Computed values

Compound	Space group	Functional	ΔHf [eV/atom]
C2H5ClCuO4	#14	r2SCAN+rVV10	-0.85
Sc2SiO4(CO3)	#2	r2SCAN	-2.97